First-principles data

## transition state of the gas-phase abstraction Al(CH3CH(CH3)O)(CH3)2 + F → Al(CH3CH(CH3)O)(CH2)(CH3) + HF, on the doublet potential energy surface
ωB97X-D3(BJ) results
bond-breaking C···H distance: 1.71 Å
Mayer bond order of the breaking C–H bond: 0.25
forming F–H bond length: 1.01 Å
Mayer bond order of the developing fluorine–hydrogen bond: 0.70

## the gas-phase abstraction B(CH3)3 + OH → B(CH2)(CH3)2 + H2O
ωB97X-D3(BJ) results
length of the first reactant's carbon–hydrogen bond undergoing reaction: 1.11 Å
C-H Mayer BO (reacting bond, reactant 1): 0.91
Hirshfeld charge of the reaction-site C atom in the first reactant: -0.22 e

## Co (Fm-3m), C-H pair (interstitial C and interstitial H), 108-site supercell
DFT-r2SCAN results
pair separation r(C–H) for the most stable structure identified: 3.56 Å

## gas-phase abstraction from Nb(CH3)3Cl2 by atomic chlorine to form Nb(CH2)(CH3)2Cl2 and HCl
ωB97X-D3(BJ) results
length of the first reactant's carbon–hydrogen bond undergoing reaction: 1.10 Å
C-H Mayer BO (reacting bond, reactant 1): 0.92
Hirshfeld charge of Nb in the first reactant: 0.79 e
Hirshfeld charge of the reaction-site C atom in the first reactant: -0.28 e

## gas-phase abstraction Rh(C2H4)2(acac) + O → Rh(CH3C(O)CHC(CH2)O)(C2H4)2 + OH, acac: acetylacetonate
ωB97X-D3(BJ) results
length of the first reactant's carbon–hydrogen bond undergoing reaction: 1.10 Å
C-H Mayer BO (reacting bond, reactant 1): 0.96
Hirshfeld charge of Rh in the first reactant: 0.36 e
Hirshfeld charge of the reaction-site C atom in the first reactant: -0.12 e

## transition state for the gas-phase abstraction reaction Zn(C2H5)2 + NH2 → Zn(C2H4)(C2H5) + NH3, on the doublet potential energy surface
ωB97X-D3(BJ) results
bond-breaking C···H distance: 1.35 Å
Mayer bond order of the breaking C–H bond: 0.62
forming N–H bond length: 1.39 Å
Mayer bond order of the developing nitrogen–hydrogen bond: 0.34

## an intermediate of the gas-phase oxidative addition Ru(CH3)Cp(CO) + CH4 → RuH(CH3)2Cp(CO), singlet, with both the old and the new bonds
ωB97X-D3(BJ) results
C–H distance (bond broken in the reaction): 1.14 Å
carbon-hydrogen bond order from Mayer analysis for the bond that the reaction breaks: 0.81
d(Ru–C) for the bond formed by the reaction: 2.57 Å
MBO(Ru–C) for the bond formed during the reaction: 0.24
d(Ru–H) for the bond formed by the reaction: 1.87 Å
MBO(Ru–H) for the bond formed during the reaction: 0.18

## transition state of the gas-phase abstraction Zr(N(CH3)2)4 + CH3 → Zr(CH3NCH2)(N(CH3)2)3 + CH4, on the doublet potential energy surface
ωB97X-D3(BJ) results
bond-breaking C···H distance: 1.27 Å
Mayer bond order of the breaking C–H bond: 0.61
forming C–H bond length: 1.47 Å
Mayer bond order of the developing carbon–hydrogen bond: 0.43

## transition state of the gas-phase abstraction Ir(EtCp)(CO)2 + NH2 → Ir(cyclo[C(CH2CH2)CHCHCHCH])(CO)2 + NH3, on the doublet potential energy surface
ωB97X-D3(BJ) results
bond-breaking C···H distance: 1.31 Å
Mayer bond order of the breaking C–H bond: 0.57
forming N–H bond length: 1.29 Å
Mayer bond order of the developing nitrogen–hydrogen bond: 0.52

## gas-phase abstraction Ru(cod)(CO)3 + NH2 → Ru(cyclo[CH2CH2CHCHCH2CHCHCH])(CO)3 + NH3, cod: 1,5-cyclooctadiene
ωB97X-D3(BJ) results
length of the first reactant's carbon–hydrogen bond undergoing reaction: 1.10 Å
C-H Mayer BO (reacting bond, reactant 1): 0.94
Hirshfeld charge of Ru in the first reactant: 0.27 e
Hirshfeld charge of the reaction-site C atom in the first reactant: -0.07 e

## transition state of the gas-phase abstraction Rh(MeCp)(chd) + H → Rh(cyclo[CH2CHCHCHCHCH])(MeCp) + H2, doublet path; chd: 1,3-cyclohexadiene
ωB97X-D3(BJ) results
bond-breaking C···H distance: 1.25 Å
Mayer bond order of the breaking C–H bond: 0.60
interatomic distance of the nascent H-H bond: 1.05 Å
forming H···H Mayer bond order: 0.36